| Compound | Case | Theory | Remark | Mixing enthalpy ΔH_mix with respect to ZrSn2S6 and ZrSn2Se6 in the same 2D structure [meV/atom] |
|---|---|---|---|---|
| Sn2ZrSe3S3 | two-dimensional (2D) nanosheet | PBE | doubtful: it includes the strain energy of another functional's geometry | -6.238 |
| ZrSn2Se5S | sheet | WC | doubtful: it includes the strain energy of another functional's geometry | -11.03 |